First-principles data

Formula & Symmetry & System & Functional & Remark & Result \\
\hline
Ga$_6$Al$_2$N$_5$P$_3$ & Cm, no. 8 & silicon-on-phosphorus substitution ($\mathrm{Si_{P}}$) (site 3 of 3), 1 in 6 & DFT (PBEsol) & - & density of states within about 0.4 eV of the Fermi level 0.073 states/eV per atom \\
Au$_5$Ag$_2$In$_6$Sb$_2$ & P1, no. 1 & - & WC & - & density of states within about 0.4 eV of the Fermi level 0.319 states/eV per atom \\
ZrTi2N3 & P-3m1 & P substituting for N (site 2 of 4), 1 in 24 & r²SCAN+D3(BJ)-ATM & - & density of states within about 0.4 eV of the Fermi level 0.382 states/eV per atom \\
ZrTa$_2$MoS$_8$ & Pmm2, no. 25 & neutral antisite molybdenum on the tantalum sublattice ($\mathrm{Mo_{Ta}}$) (site 2 of 2), 24-atom cell & r²SCAN+rVV10 & doubtful & density of states within about 0.4 eV of the Fermi level 0.267 states/eV per atom; net spin moment of the cell 2.017 μB \\
Sr2IrCoSi2 & P-4m2 & - & HSE06 hybrid DFT & - & density of states within about 0.4 eV of the Fermi level 0.408 states/eV per atom \\
Mn$_3$Al$_9$Ga & C2/m, no. 12 & middle pair & HISS & - & density of states within about 0.4 eV of the Fermi level 0.301 states/eV per atom; spin polarisation near the Fermi level -2.69 %; net spin moment of the cell 17.33 μB; largest spin moment on one atom 3.379 μB \\
Ag$_2$ZnAsSe$_4$ & I$\bar{4}$, no. 82 & - & HSE06 hybrid DFT & - & density of states within about 0.4 eV of the Fermi level 0.287 states/eV per atom \\
TiCu$_2$Al & Fm$\bar{3}$m, no. 225 & tantalum-on-copper substitution ($\mathrm{Ta_{Cu}}$), 1 in 16 & HSE06 hybrid DFT & - & density of states within about 0.4 eV of the Fermi level 0.328 states/eV per atom \\
Sr$_2$ZrTaO$_6$ & P$\bar{1}$, no. 2 & - & r2SCAN meta-GGA & - & density of states within about 0.4 eV of the Fermi level 0.228 states/eV per atom \\
Au4Cu2Zn3 & C2/m & - & DFT (PBEsol) & - & density of states within about 0.4 eV of the Fermi level 0.270 states/eV per atom; shear modulus (Hill average) 30.11 GPa; Young's modulus (Hill average) 84.63 GPa; Poisson's ratio (Hill average) 0.406; longitudinal speed of sound in a polycrystal 3.684 km/s; transverse speed of sound in a polycrystal 1.469 km/s \\
TiIr$_2$Cu & P4/mmm, no. 123 & zinc-on-copper substitution ($\mathrm{Zn_{Cu}}$), 1 in 8 & HSE06 hybrid DFT & - & density of states within about 0.4 eV of the Fermi level 0.558 states/eV per atom \\
La$_2$Ir$_3$PdAl$_4$ & P$\bar{4}$m2, no. 115 & neutral antisite palladium on the lanthanum sublattice ($\mathrm{Pd_{La}}$), 40-atom cell & HSE06 hybrid DFT & - & density of states within about 0.4 eV of the Fermi level 0.425 states/eV per atom \\
La3SnO2 & I4/mmm & neutral C interstitial, 30-atom cell & r²SCAN+SOC & - & density of states within about 0.4 eV of the Fermi level 0.310 states/eV per atom \\
Sr$_2$Pd$_4$GeAs$_3$ & C222, no. 21 & - & HSE12 & - & density of states within about 0.4 eV of the Fermi level 0.382 states/eV per atom \\
PdCuIn$_4$ & I422, no. 97 & gold-on-palladium substitution ($\mathrm{Au_{Pd}}$), 25% Au & WC & - & density of states within about 0.4 eV of the Fermi level 0.389 states/eV per atom \\
Sc$_6$As$_2$Te$_3$Se & P$\bar{1}$, no. 2 & iodine-on-tellurium substitution ($\mathrm{I_{Te}}$) (site 1 of 2), 1 in 9 & DFT-LDA & - & density of states within about 0.4 eV of the Fermi level 0.541 states/eV per atom \\
YAu$_2$Ga$_2$ & I4/mmm, no. 139 & - & r2SCAN meta-GGA & - & density of states within about 0.4 eV of the Fermi level 0.428 states/eV per atom \\
Ba$_2$ScP$_2$ & C2/c, no. 15 & - & r2SCAN meta-GGA & - & density of states within about 0.4 eV of the Fermi level 0.593 states/eV per atom \\
RuRh$_2$NiAl$_4$ & Amm2, no. 38 & cobalt-on-nickel substitution ($\mathrm{Co_{Ni}}$), 1 in 4 & DFT (PBEsol) & - & density of states within about 0.4 eV of the Fermi level 0.280 states/eV per atom \\
Ti$_4$NbVSi$_4$ & P4/m, no. 83 & - & DFT-LDA & - & density of states within about 0.4 eV of the Fermi level 0.586 states/eV per atom \\
Nb$_2$Mo$_4$IrAl & Pm, no. 6 & neutral aluminum vacancy ($\mathrm{V_{Al}}$), 32-atom cell & DFT (PBEsol) & - & density of states within about 0.4 eV of the Fermi level 1.008 states/eV per atom \\
Y4AsSe3 & Pm-3m & - & r²SCAN+D3(BJ) & - & density of states within about 0.4 eV of the Fermi level 0.430 states/eV per atom \\
PtNi6Ge & P-6m2 & neutral H interstitial, 24-atom cell & DFT-LDA & - & density of states within about 0.4 eV of the Fermi level 1.471 states/eV per atom; spin polarisation near the Fermi level -3.43 %; largest spin moment on one atom 0.074 μB \\
Zr$_3$Ag$_3$S$_8$ & R$\bar{3}$m, no. 166 & - & HSE06 hybrid DFT & - & density of states within about 0.4 eV of the Fermi level 0.249 states/eV per atom \\